First-principles data

Q: What does r2SCAN+rVV10 give for a neutral H interstitial in tetragonal Pb5SSe3Te (space group #107) (30-atom simulation cell)?
A: The calculated widest gap near the Fermi level is 0.586 eV and the calculated gap between filled and empty levels is 0.000 eV.

Task: estimate the r2SCAN+rVV10 result for the (100) surface of tetragonal La2YNi2B2N3 (space group #139) (3.6-Å-thick slab) (remark: doubtful).
Answer: density of states within about 0.2 eV of the Fermi level 0.443 states/eV per atom

Task: estimate the GGA-PBEsol result for a neutral Sb monovacancy in monoclinic Ga4PAs2Sb (space group #6) (32-atom host supercell, chemical potentials taken from the elemental phases) (remark: doubtful).
Answer: formation energy 2.0 eV

Task: estimate the PET-OMAD-S (machine-learned potential) result for tetragonal YPd5Sn (space group #123).
Answer: shear modulus (Hill average) 48.05 GPa, Young's modulus (Hill average) 128.8 GPa, elastic constant C11 179.5 GPa, elastic constant C12 110.3 GPa, elastic constant C13 114.3 GPa and elastic constant C33 175.6 GPa

Q: What does OFR2 give for a neutral O monovacancy in cubic PbNbO3 (space group #221) (40-atom simulation cell)?
A: The density of states within about 0.4 eV of the Fermi level is 0.303 states/eV per atom.

Q: What does PET-OMAD-S (machine-learned potential) give for tetragonal TiNbRuAl5 (space group #123)?
A: The volume is 15 Å³/atom.

Q: What does PET-OMat-S (machine-learned potential) give for monoclinic La4Cu8As5P (space group #5)?
A: The bulk modulus is 80 GPa.

Q: What does GGA-PBEsol give for a Ti-on-Hf substitution in trigonal Hf2NbC3 (space group #164) (1 of 8 replaced)?
A: The substitution energy is 0.4 eV.

Q: What does mBEEF give for orthorhombic Zr2V3IrGa2 (space group #44)?
A: The density of states within about 0.4 eV of the Fermi level is 0.941 states/eV per atom, the spin polarisation near the Fermi level is 11.05 % and the largest spin moment on one atom is 2.201 μB.

Q: What does r²SCAN give for an As-on-Si substitution (site 1 of 3) in beta′-Mg9Si5 (1 of 10 replaced)?
A: The density of states within about 0.4 eV of the Fermi level is 0.209 states/eV per atom.

Task: estimate the SOGGA11-X result for a Sr-on-Ba substitution in cubic Ba2NbIrO6 (space group #225) (1 of 8 replaced).
Answer: calculated widest gap near the Fermi level 5.370 eV and calculated gap between filled and empty levels 5.370 eV

Task: estimate the r²SCAN result for a neutral Ge self-interstitial in trigonal LaGa2Ge2 (space group #164) (30-atom simulation cell).
Answer: largest shift of a host atom 2.646 Å

Q: What does WC give for a Cd-on-Ag substitution in monoclinic Ag4Zn (space group #12) (1 of 24 replaced) (remark: doubtful: it includes the strain energy of another functional's geometry)?
A: The substitution energy is -0.1 eV.

Q: What does r2SCAN+rVV10+SOC give for a Cd-on-Sn substitution (site 2 of 3) in tetragonal Ba2Rh3IrSn4 (space group #115) (1 of 16 replaced) (remark: doubtful: it includes the strain energy of another functional's geometry)?
A: The substitution energy is 0.7 eV.

Q: What does HSE06 give for the (100) surface of BaNi2Si (space group Pmmn) (8.0 Å film)?
A: The calculated band gap is 0.0 eV.

Q: What does r²SCAN give for P substituting for Si (site 1 of 2) in CsSiTe3 (space group Cc) (1 in 8)?
A: The substitution energy is 1.4 eV.

Q: What does HSE06 give for orthorhombic SrMg2O3 (space group #71)?
A: The calculated band gap is 4.9 eV.

Q: What does optB88-vdW give for the (100) surface of tetragonal RuIr2Cu2Al4 (space group #119) (6.1-Å-thick slab)?
A: The calculated band gap is 0.0 eV.

Task: estimate the HSE06 result for Cu2HgGeS4 (space group Fmm2).
Answer: calculated band gap 1.2 eV
As measured, Cu2HgGeS4 (high-temperature orthorhombic, Pmn21) has a band gap of 1.6 eV.

Task: estimate the BEEF-vdW result for P substituting for Sb in FrNa2SbS4 (space group I-42m) (1 in 4) (remark: doubtful: it includes the strain energy of another functional's geometry).
Answer: substitution energy -0.6 eV

Q: What does r2SCAN+D3(BJ)-ATM+SOC give for an Ag-on-Cu substitution in tetragonal SrCu2Si2 (space group #139) (1 of 10 replaced)?
A: The substitution energy is 0.4 eV.

Q: What does rev-vdW-DF2 give for an Ag-on-Si substitution in MnP-type PtSi (1 of 16 replaced) (remark: doubtful: it includes the strain energy of another functional's geometry)?
A: The substitution energy is 0.7 eV.

Task: estimate the r²SCAN result for the (110) surface of Ag2Cu (space group Fmmm) (7.6 Å film).
Answer: work function 4.1 eV

Task: estimate the GGA-PBEsol result for tetragonal Ga2GeSe (space group #122).
Answer: elastic constant C44 39.86 GPa, Poisson's ratio (Hill average) 0.273, longitudinal speed of sound in a polycrystal 4.460 km/s, transverse speed of sound in a polycrystal 2.491 km/s and elastic Debye temperature 286.8 K